## oxygen vacancy near the a-La2O3/a-SiO2 interface, 6.0 Å into the amorphous SiO2 from interface 1
DFT-HSE06 results
remark: one site in one model; shallow levels aren't counted
stable charge state at the a-La2O3 VBM: 2 e
equilibrium defect charge in the n-type limit, EF = EC of amorphous La2O3: 0.00 e

## oxygen vacancy near the a-La2O3/a-HfO2 interface, 1.5 Å into the amorphous La2O3 from interface 2, at a site bonded to 1 Hf + 2 La
DFT-HSE06 results
remark: one site in one model; shallow levels aren't counted; a lower structure may be missing
stable charge state at the a-La2O3 VBM: 2 e
equilibrium defect charge in the n-type limit, EF = EC of amorphous La2O3: 0.00 e